Simulation summary

HSE run on MnI2, ultrathin sheet, on the lattice of MgI2 finished: valence band maximum below the vacuum level = 6.42 eV
r²SCAN run on WMoS4, ultrathin sheet finished: valence band maximum below the vacuum level = 6.03 eV
GGA-PBE run on WTe2, ultrathin sheet finished: valence band maximum below the vacuum level = 4.71 eV
HSE run on ScTeCl, ultrathin sheet, +3.6% uniaxial strain in its plane, at right angles to a shortest lattice vector finished: valence band maximum below the vacuum level = 7.51 eV
GGA-PBEsol run on Ga2BiSb3Te9, ultrathin sheet, on the lattice of InGa2Sb3Te9 (remark: doubtful) finished: valence band maximum below the vacuum level = 4.95 eV
HSE06@PBE run on TlGaSSe, ultrathin sheet (remark: doubtful) finished: valence band maximum below the vacuum level = 5.46 eV
GGA-PBE run on HgZnCl4, ultrathin sheet finished: valence band maximum below the vacuum level = 7.45 eV
r2SCAN+rVV10 run on MoSe2, ultrathin sheet, +0.5% biaxial strain in its plane finished: valence band maximum below the vacuum level = 5.56 eV
r2SCAN+D4 run on BiSbSe3, ultrathin sheet, +0.75% biaxial strain in its plane (remark: doubtful) finished: valence band maximum below the vacuum level = 5.96 eV
GGA-PBE run on SnSSe, ultrathin sheet finished: valence band maximum below the vacuum level = 6.08 eV
rev-vdW-DF2 run on Sn2SeS, ultrathin sheet finished: valence band maximum below the vacuum level = 4.41 eV
rSCAN run on ZrSSe, ultrathin sheet (remark: doubtful) finished: valence band maximum below the vacuum level = 6.24 eV
GGA-PBE run on MoS3, sheet finished: valence band maximum below the vacuum level = 6.55 eV
HSE06@PBE run on Mo2SeTe3, ultrathin sheet (remark: doubtful) finished: valence band maximum below the vacuum level = 5.15 eV
PW91 run on BiInSeTe2, sheet finished: valence band maximum below the vacuum level = 5.41 eV
GGA-PBEsol run on MoSTe, ultrathin sheet (remark: doubtful) finished: valence band maximum below the vacuum level = 4.53 eV
r2SCAN+D3(BJ) run on Zn2PBr, ultrathin sheet, -1.5% uniaxial strain along a shortest lattice vector (remark: doubtful) finished: valence band maximum below the vacuum level = 4.21 eV
r²SCAN run on Hf3S4Se2, ultrathin sheet, -0.75% biaxial strain in its plane finished: valence band maximum below the vacuum level = 6.20 eV
GGA-PBE run on AsSbSeTe2, ultrathin sheet, on the lattice of ScSbSeTe2 (remark: doubtful) finished: valence band maximum below the vacuum level = 5.60 eV
PBE0@PBE run on WSSe, ultrathin sheet (remark: doubtful) finished: valence band maximum below the vacuum level = 6.08 eV
DFT-LDA run on HfZrSe4, ultrathin sheet, -1.5% uniaxial strain along a shortest lattice vector finished: valence band maximum below the vacuum level = 5.57 eV
PW91 run on InTe, ultrathin sheet, +1% biaxial strain in its plane finished: valence band maximum below the vacuum level = 5.43 eV
PBEsol+D3(BJ) run on SnSiS2Se2, ultrathin sheet (remark: doubtful) finished: valence band maximum below the vacuum level = 5.54 eV
HSE06@PBE run on SnS2, ultrathin sheet finished: valence band maximum below the vacuum level = 7.38 eV